| formula | case | method | remark | result |
|---|---|---|---|---|
| clean Ru(0001) | reaction Ru(PhEt)(Et-chd) → Ru(PhEt)* + Et-chd* (Ru(PhEt)(Et-chd) = (1-ethyl-1,4-cyclohexadiene)(ethylbenzene)ruthenium) at a full inhibitor layer of pyridine (bound by pyridine → pyridine*; 2.5 per nm²), less one molecule per cell,, 1.57 nm² cell, gas at 10 Pa | transition-state theory on r2SCAN+rVV10 | not checked against measurements; a by-product's leaving isn't counted; from a constrained structure, not a true saddle; the top may be a constrained point on the way into the layer; with estimated vibrations | log10(net TOF / s⁻¹) at 150 °C, without competing reactions 4.1; log10(net TOF / s⁻¹) at 250 °C, without competing reactions 4.1; log10(net TOF / s⁻¹) at 350 °C, without competing reactions 4.1 |
| a shorted capacitor of tetragonal (P4mm) BaTiO3 (001) between Pt(001) electrodes | 17 cation planes thick, ending in TiO2, at -3% biaxial strain, fcc Pt strained to fit the film, abrupt single-domain model, planes counted from the interface that the polarization points away from | r2SCAN+rVV10 | not checked against measurements | out-of-plane polar shift between the cation and anion sublattices at cation layer 1 0.12 angstrom; out-of-plane polar shift between the cation and anion sublattices at cation layer 2 0.23 angstrom; out-of-plane polar shift between the cation and anion sublattices at cation layer 3 0.22 angstrom; out-of-plane polar shift between the cation and anion sublattices at cation layer 4 0.22 angstrom; out-of-plane polar shift between the cation and anion sublattices at cation layer 5 0.22 angstrom; out-of-plane polar shift between the cation and anion sublattices at cation layer 6 0.22 angstrom |
| gaseous MnCl2⁺ | quintet, cation of: manganese dichloride | ωB97X-D3(BJ) | - | Hirshfeld partial charge on manganese 0.84 e; per-atom Cl Hirshfeld charge 0.08 e; Hirshfeld spin population on the Mn atom 4.12; Hirshfeld spin population per Cl atom -0.06 |
| native oxide of tungsten, modeled as amorphous WO₃ with 4.1 OH per nm² | reaction [C4H12NSi]H* + Ru(EtCp)2 → [C4H12NSi]Ru(EtCp)* + EtCpH (Ru(EtCp)2 = bis(ethylcyclopentadienyl)ruthenium) at a full inhibitor layer of bis(dimethylamino)dimethylsilane (bound by SiMe2(NMe2)2 + 2 H* → SiC4H13N* + C2H7N; 2.0 per nm²), less one molecule per cell,, 1.46 nm² cell | r2SCAN+rVV10 | not checked against measurements; a structure isn't fully relaxed; one patch of a glass that a learned potential made | E(separated products) − E(separated reactants) 2.09 eV |